trigonal ordered Ga₀.₇₅Al₀.₂₅As in P3m1, under uniaxial strain of -0.75% in the [0001] direction by HSEsol → calculated band gap 1.4 eV [experimental value: Ga0.75Al0.25As (alloy, F-43m): band gap 1.81 eV (film, 300 K, direct, reflectivity)]
anatase TiO2 in I41/amd by GFN1-xTB (tight binding) (remark: doubtful) → mean electron effective mass 1.04 electron masses [experimental value: electron mass 1 m_e (anatase, approximate)]